With r2SCAN + T-matrix and Boltzmann transport, we obtain for ruthenium on the carbon site in 4H-silicon carbide (4H, C(k) site, neutral charge state, defect concentration 1×10²⁰ cm⁻³, 300 K, RTA) (remark: this method missed its lab check) a phonon frequency (below which 50% of the heat is carried) of 4.7 THz and a phonon mean free path (below which 50% of the heat is carried) of 260 nm.